Compound & Space group & System & Method & Result \\
\hline
AuAlI$_4$ & I$\bar{4}$ & - & r2SCAN+rVV10 & atomic volume 37.2 Å³/atom \\
MgPdCl$_4$ & P$\bar{1}$ & Li atom occupying a Mg lattice site & the study of a defect (r2SCAN, against HSE06's band edges, with one trapped carrier's self-interaction removed) & energy of formation of the defect with the Fermi energy at the gap centre, in the growth limit that favours it 0.44 eV \\